{"formula": "La6SbTe3S2", "sg": "C2/m, monoclinic", "xc": "r2SCAN+rVV10", "plasma frequency [eV]": 2.87, "rms Fermi velocity [×10⁵ m/s]": 4.44, "resistivity times mean free path [×10⁻¹⁶ Ω m²]": 28.0, "lowest plasma frequency [eV]": 2.14, "highest plasma frequency [eV]": 3.21, "resistivity times mean free path along best axis [×10⁻¹⁶ Ω m²]": 23.3}
{"formula": "PtSnSi", "sg": "R-3m, rhombohedral", "xc": "r2SCAN", "states at the Fermi level per eV per atom of its element (Pt 5d)": 0.18, "states at the Fermi level per eV per atom of its element (Sn 5s)": 0.055, "states at the Fermi level per eV per atom of its element (Sn 5p)": 0.39, "states at the Fermi level per eV per atom of its element (Si 3p)": 0.27}
{"formula": "LaPd6As4", "sg": "P-6m2, hexagonal", "xc": "r2SCAN", "volume [Å³/atom]": 17.3}
{"formula": "WPd4Pt", "sg": "P2/m, monoclinic", "xc": "r2SCAN", "mean Bader charge (W) [e]": 1.05, "mean Bader charge (Pd) [e]": -0.13, "mean Bader charge (Pt) [e]": -0.54}
{"formula": "KY3F10-type KYb3F10", "xc": "r2SCAN", "density [g/cm³]": 6.74}
{"formula": "Ca3Zn2In", "sg": "Cmmm, orthorhombic", "xc": "r2SCAN", "mean Bader basin volume (Ca) [Å³]": 15.5, "mean Bader basin volume (Zn) [Å³]": 34.1, "mean Bader basin volume (In) [Å³]": 40.0}
{"formula": "TlMnPdCl6", "sg": "P1, triclinic", "xc": "r2SCAN+U+rVV10", "energy above hull [meV/atom]": 125, "density [g/cm³]": 3.97, "formation energy with spin-orbit coupling [eV/atom]": -0.959}
{"formula": "FeNi5", "sg": "Cmmm, orthorhombic", "xc": "r2SCAN", "mean Bader basin volume (Fe) [Å³]": 10.0, "mean Bader basin volume (Ni) [Å³]": 10.9}